DFT results

Task: estimate the r2SCAN meta-GGA result for KH2N (I-4).
Answer: CBM effective mass 0.59 m_0

Q: What does PBE+U give for TlInVO4 (P-3m1)?
A: The E_f is -1.70 eV per atom.

Q: What does DFT-LDA give for MnGaGe (P4/nmm) (+1% biaxial strain parallel to (100), zero out-of-plane strain)?
A: The theoretical band gap is 0.00 eV.

Q: What does MACE-MPA-0 (machine-learned potential) give for Sc3YAl2N6 (C2/m) (remark: without LO-TO splitting)?
A: The highest-frequency Γ mode without LO–TO splitting is 607 cm-1.

Task: estimate the DFT (PBEsol) result for In3AsSb2 (Imm2) (1 GPa).
Answer: mean atomic volume 31.8 Å3/atom

Task: estimate the MACE-MPA-0+D3(BJ) (machine-learned potential) result for PtS2 (P-3m1) (+3% uniaxial strain along [1-100], other dimensions held) (remark: doubtful: it relaxed to a cell whose proportions differ from the given one's by over 8%).
Answer: strain energy 9.167 meV/atom and uniaxial stress (tension positive) 5.228 GPa

Experimentally, unstrained ZnS (zincblende, F-43m) has a hole mass of 0.59 m_e (300 K).
Q: What does DFT (PBEsol) give for zinc-blende ZnS (under uniaxial strain of +1.6% in the [001] direction, other dimensions fixed)?
A: The harmonic average of the effective mass of holes over crystal directions is 0.352 m_0, the strain energy is 1.232 meV/atom and the uniaxial stress (tension positive) is 1.695 GPa.

Task: estimate the DFT (PBE) result for TiWGe2 (Pmm2).
Answer: mass per unit volume 9.820 g/cm^3, mean nearest-neighbour distance 2.674 angstrom, unit-cell parameter a 3.125 angstrom, cell length b 4.117 angstrom, c lattice constant 4.955 angstrom and average nearest-neighbor distance at the 12-coordinate W site 2.839 angstrom

Q: What does PET-OMat-S (machine-learned potential) give for NaTiAs (P4/nmm)?
A: The lowest zone-center optical phonon frequency (negative if imaginary) is 117.6 cm-1.

Task: estimate the rSCAN result for KBiRu2O6 (Imm2) (-3% axial strain in the [001] direction).
Answer: magnetization M 0.40 μB per atom

Q: What does DFT-LDA give for FeIr2Ni (P4/mmm) (remark: not the ground state)?
A: The magnetization M is 0.83 μB per atom.

Q: What does PBE+D3(BJ) give for ordered MoS0.5Se1.5 (P3m1) (+2.4% axial strain in the [0001] direction)?
A: The theoretical E_g^dir is 0.919 eV.

Q: What does GW (G0W0 from PBE) give for AlCl3 (C2/m)?
A: The theoretical band gap is 7.86 eV.

Q: What does LAK give for WHfO4 (P2_1/c) (remark: doubtful: the average over energy may be far from the value at the Fermi level itself, and can even change the other way)?
A: The density of electronic states g(E) within roughly 0.4 eV on either side of the Fermi level is 0.544 states/eV per atom.

Task: estimate the HSE06 hybrid DFT result for a 2D form of SnI2 (lattice parameters set to PbI2 values).
Answer: theoretical E_g^dir 3.048 eV

Q: What does DFT-LDA give for ordered Ge0.25Si0.75O2 (P2/m)?
A: The CBM effective mass is 0.52 m_0.